DFT results

In2HfGeO7 (Cm) | PET-OMat-S (machine-learned potential) | lowest zone-centre optic mode frequency (negative when imaginary) 77.43 cm⁻¹
zinc blende ZnS | DFT (LDA) | calculated bandgap energy 2.13 eV [expt.: band gap 3.6 eV (sphalerite, at Γ)]